## orthorhombic SrGeO2S [Cmcm, no. 63]
r2SCAN shifted to the HSE06 gap results
photon energy at which the direct absorption coefficient reaches 1 μm⁻¹: 4.37 eV
calculated excess of the optical onset over the energy gap: 0.16 eV
photon energy at which the direct absorption coefficient reaches 10 μm⁻¹: 5.82 eV
linear absorption coefficient (direct transitions, 589 nm): 0.00 per μm
ideal solar cell efficiency for a 0.5 μm thick absorber with direct absorption only: 0.0 %